Calculated properties

1. BPSG (Si₂₈B₆P₄O₇₅ model, Si:B:P = 14:3:2), reaction B-O + H2S → B-SH + H-O of one molecule with one B-O bond, at a representative 1.36 Å B–O bond, attacked B coordinated by 3 O, leaving O by 1 B and 1 Si, B–O–Si angle 137°: PBE0-D3(BJ) on r2SCAN+rVV10 geometries (remark: the glass is a bond-switching model) calculated supercell bandgap at the Γ point prior to insertion of the molecule 7.73 eV, calculated Γ–Γ gap of the periodic cell at the reactant-complex geometry 6.86 eV